Simulation summary

- SnGe8Si3 (Pmm2): r²SCAN unit-cell parameter a 4.014 Å, b-axis length 4.017 Å, cell parameter along the c axis 17.09 Å, mass density 4.724 g/cc, mean distance to the closest neighbouring atom 2.442 Å